DFT results

- Nb$_{5}$Se$_{4}$ [I4/m], isolated Mn solute atom: r²SCAN (remark: it replaces Nb) heat of solution at saturation 0.48 eV, change of volume 0.6 Å³ per solute atom, solute moment 3.8 μB
- Fe2P-type Pd$_{2}$Ge, dilute boron on the germanium site: r²SCAN heat of solution at saturation 0.44 eV, change of volume -10.5 Å³ per solute atom
- V$_{3}$Te$_{4}$ [C2/m], isolated Ga solute atom: r²SCAN (remark: it replaces V) heat of solution at saturation 0.57 eV, change of volume 9.0 Å³ per solute atom
- beta-molybdenum diboride [R-3m], isolated Si solute atom: r²SCAN (remark: it replaces B) heat of solution at saturation 1.15 eV, change of volume 7.1 Å³ per solute atom
- η-Mo$_{3}$Fe$_{3}$N [Fd-3m], isolated Al solute atom: r²SCAN (remark: it replaces Fe) heat of solution at saturation 0.85 eV, change of volume 1.2 Å³ per solute atom
- ε-Cu3Sn [Cmcm], dilute Ge solute: r²SCAN (remark: it replaces Sn) heat of solution at saturation 0.09 eV, change of volume -6.4 Å³ per solute atom
- Fe6Ge5 [C2/m], dilute Ta solute: r²SCAN (remark: it replaces Fe) heat of solution at saturation 0.33 eV, change of volume 9.8 Å³ per solute atom
- hexagonal Mn$_{3}$Ge [P6$_{3}$/mmc], dilute boron on the germanium site: r²SCAN heat of solution at saturation 2.02 eV, change of volume -11.4 Å³ per solute atom, solute moment -0.2 μB
- FeB-type titanium monosilicide, isolated As solute atom: r²SCAN (remark: it replaces Si) heat of solution at saturation 0.77 eV, change of volume 1.9 Å³ per solute atom
- YCuAl [P-62m], isolated Si solute atom: r²SCAN (remark: it replaces Cu) heat of solution at saturation -0.04 eV, change of volume 0.4 Å³ per solute atom
- L10-ordered MnGa, isolated Si solute atom: r²SCAN (remark: it replaces Ga) heat of solution at saturation 0.34 eV, change of volume -4.1 Å³ per solute atom
- Zr$_{5}$SiSb$_{3}$ [P6$_{3}$/mcm], isolated Rh solute atom: r²SCAN (remark: it replaces Si) heat of solution at saturation 0.20 eV, change of volume 1.6 Å³ per solute atom
- CaAg$_{2}$Ge$_{2}$ [I4/mmm], isolated P solute atom: r²SCAN (remark: it replaces Ge) heat of solution at saturation 0.43 eV, change of volume -3.4 Å³ per solute atom
- epsilon-Fe$_{5}$Al$_{8}$, isolated Ga solute atom: r²SCAN (remark: it replaces Al) heat of solution at saturation 0.07 eV, change of volume 0.1 Å³ per solute atom
- ThAuSi [P-6m2], isolated Cu solute atom: r²SCAN (remark: it replaces Au) heat of solution at saturation 0.11 eV, change of volume -5.7 Å³ per solute atom
- Bi$_{8}$Se$_{9}$ [R-3m], isolated Mn solute atom: r2SCAN+rVV10 (remark: it replaces Bi) heat of solution at saturation 0.19 eV, change of volume -16.6 Å³ per solute atom, solute moment 4.4 μB
- G-phase Zr$_{6}$Co$_{16}$Si$_{7}$, isolated P solute atom: r²SCAN (remark: it replaces Si) heat of solution at saturation 0.41 eV, change of volume -2.3 Å³ per solute atom
- V$_{2}$GaC [P6$_{3}$/mmc], isolated As solute atom: r²SCAN (remark: it replaces Ga) heat of solution at saturation 0.39 eV, change of volume -0.8 Å³ per solute atom
- Pt2Te3 [R-3m], dilute Cu solute: r2SCAN+rVV10 (remark: it replaces Pt) heat of solution at saturation 0.89 eV, change of volume -2.9 Å³ per solute atom
- CaF2-type nickel disilicide, isolated Pt solute atom: r²SCAN (remark: it replaces Si) heat of solution at saturation -0.10 eV, change of volume -0.9 Å³ per solute atom
- Nb$_{2}$B$_{3}$ [Cmcm], isolated Cu solute atom: r²SCAN (remark: it replaces B) heat of solution at saturation 1.09 eV, change of volume 7.7 Å³ per solute atom
- WCo$_{7}$ [P-6m2], isolated Cu solute atom: r²SCAN (remark: it replaces W) heat of solution at saturation -0.63 eV, change of volume -0.7 Å³ per solute atom, solute moment 0.1 μB
- Ni3P-type Ta$_{3}$Ge, isolated Ir solute atom: r²SCAN (remark: it replaces Ge) heat of solution at saturation 1.09 eV, change of volume 2.1 Å³ per solute atom
- CoNi$_{3}$Si$_{4}$ [P2$_{1}$/m], isolated Ga solute atom: r²SCAN (remark: it replaces Si) heat of solution at saturation 0.28 eV, change of volume 2.4 Å³ per solute atom